{"compound": "beta-SiC", "system": "Ga atom occupying a C lattice site (Ga_C)", "method": "r2SCAN", "distance from the Ga atom to its nearest neighbour, Si (charge 0) [Å]": 2.15, "displacement of the Ga atom from the lattice site (charge 0) [Å]": 0.06, "distance from the Ga atom to its nearest neighbour, Si (charge -1) [Å]": 2.14, "displacement of the Ga atom from the lattice site (charge -1) [Å]": 0.00}